Calculations on a Ga atom (bonded to 4 O; 3.69 Å from the defect) at an O vacancy (charge 0; the missing O was bonded to 1 In and 3 Zn; nearest metals Zn at 1.7 Å, Zn at 1.9 Å, In at 2.0 Å, Zn at 2.5 Å and Ga at 3.5 Å) in amorphous InGaZnO4 (a-InGaZnO4) with r2SCAN (remark: such values missed their lab check; a learned potential made the glass; it may ionize in a larger cell) yield a C_Q (e²qQ/h) of ⁷¹Ga of 17.8 MHz and an electric field gradient asymmetry parameter of 0.87.